{"formula": "orthorhombic MoFeNi₂", "sg": "#47", "xc": "revTPSS", "net magnetic moment μ [μB per atom]": 0.00}
{"formula": "rhombohedral BiTe", "sg": "#166", "case": "+1% biaxial strain parallel to (0001)", "xc": "GGA-PBE", "out-of-plane strain ε_⊥ for the (0001) orientation [%]": -1.529}
{"formula": "CuZnO2", "sg": "P3m1", "xc": "SevenNet-0 (machine-learned potential)", "lowest optical-branch frequency at the BZ center (negative for an imaginary mode) [1/cm]": 35.63}
{"formula": "tetragonal ZrSi₅N₈", "sg": "#82", "case": "-1.5% biaxial strain parallel to (001)", "xc": "DFT-LDA", "out-of-plane strain ε_⊥ for the (001) orientation [%]": 2.252}
{"formula": "rhombohedral Hf₅AlSiC₃", "sg": "#160", "case": "+2% biaxial strain parallel to (0001)", "xc": "GGA-PBEsol", "average volume per atom [Å3/atom]": 15.5}
{"formula": "low cristobalite (SiO₂)", "case": "under 1.5 GPa", "xc": "GGA-PBEsol", "lowest optical-branch frequency at the BZ center (negative for an imaginary mode) [1/cm]": 71.75}
{"formula": "HfSeTe", "case": "atomically thin sheet, same cell size and shape as VSeTe", "xc": "PW91", "remark": "doubtful", "E_vac − E_F [eV]": 4.81}
{"formula": "Re₂Se₃S", "case": "atomically thin sheet, biaxial in-plane strain ε = +1.5%", "xc": "HSE", "remark": "doubtful", "electron affinity (EA) [eV]": 3.96}